Computed values

PBEsol run on orthorhombic titanium tantalum germanide (TiTa2Ge6) [#21], under uniaxial strain of +2.4% in the [001] direction, other dimensions fixed (remark: doubtful) finished: strain energy E_s = 9.915 meV per atom
MACE-MPA-0 (machine-learned potential) run on rhombohedral Sc4RhCo2Hg intermetallic [#166], -1.2% (0001) biaxial strain finished: strain energy E_s = 2.313 meV per atom, ⟨σ_∥⟩ (tension positive) = -1.835 GPa